DFT results

## VPt4SSe9 (space group P3m1, #156)
r²SCAN+D3(BJ) results
density of states within about 0.4 eV of the Fermi energy: 0.289 states/eV per atom
spin polarisation near the Fermi level: 55.08 %
maximum site-projected spin moment: 1.650 μ_B

## Co3Ni4Cu (space group P2/m, #10), neutral Ni_{Co} defect (site 1 of 2), 32-atom cell
r²SCAN+rVV10 results
density of states within about 0.4 eV of the Fermi energy: 0.973 states/eV per atom
spin polarisation near the Fermi level: -74.55 %
total magnetic moment per cell: 32.55 μ_B
maximum site-projected spin moment: 1.995 μ_B

## CrFe2AlC (space group P4/mmm, #123), Co_{Fe} defect, 1 in 12
hybrid DFT (HSE06) results
remark: doubtful: the cell isn't fully relaxed
density of states within about 0.4 eV of the Fermi energy: 0.285 states/eV per atom
spin polarisation near the Fermi level: -8.57 %
total magnetic moment per cell: 42.22 μ_B
maximum site-projected spin moment: 2.845 μ_B

## Nb3Ir (space group Pm-3n), Sb substituting for Ir, 1 in 8
vdW-DF3-opt2 results
density of states within about 0.4 eV of the Fermi energy: 0.827 states/eV per atom

## Ge2TeSe6 (space group C2/m, #12)
vdW-DF3-opt2 results
density of states within about 0.4 eV of the Fermi energy: 0.250 states/eV per atom

## Ta3Mo (space group Fm-3m, #225)
DFT (r2SCAN) results
density of states within about 0.4 eV of the Fermi energy: 1.078 states/eV per atom

## CuBi, Ge_{Bi} defect (11-fold site) in a sheet, 1 in 16
optB88-vdW results
density of states within about 0.4 eV of the Fermi energy: 0.339 states/eV per atom

## ZrIr2 (space group I4_1/amd, #141)
r²SCAN+SOC results
density of states within about 0.4 eV of the Fermi energy: 0.609 states/eV per atom

## In2BiSe4 (space group Imma, #74), P_{Se} defect (next to 1 Bi and 3 In), 1 in 16
DFT (PBEsol) results
density of states within about 0.4 eV of the Fermi energy: 0.214 states/eV per atom

## La5AgSn2 (space group I4/mmm, #139), neutral La_{Sn} defect, 32-atom cell
DFT (PBEsol) results
density of states within about 0.4 eV of the Fermi energy: 1.138 states/eV per atom

## TaCoCuAl (space group P4mm, #99), Ir_{Co} defect, 1 in 8
HSE12s results
density of states within about 0.4 eV of the Fermi energy: 0.400 states/eV per atom

## Ba2CuO3 (space group Immm, #71), Bi_{Cu} defect, 11.1% Bi
HISS results
remark: doubtful: the cells may differ in a second way, such as a distortion that only some of them made, so their differences needn't come from the stated change
density of states within about 0.4 eV of the Fermi energy: 0.111 states/eV per atom